DFT results

With LDA, we obtain for Zn2SSe [P63mc] (remark: doubtful: it includes the strain energy of another functional's geometry) an energy difference ΔE with respect to the P3m1 arrangement having 38% dissimilar-atom pairs of 0.272 meV per atom.

Calculations on ordered Mg0.5Zn0.5O [P3m1] (ordered P3m1 structure with 25% unlike-atom pairs) with rigid-ion Morse (force field) yield an energy difference ΔE with respect to the P3m1 arrangement having 38% dissimilar-atom pairs of 0.126 meV per atom.